DFT results

With vdW-DF, we obtain for Y5As4Te [Immm] a calculated Eg of 0.00 eV.

With DFT-PBEsol, we obtain for NbInP2O8 [C2/m] a median energy of optical transitions of 6.024 eV.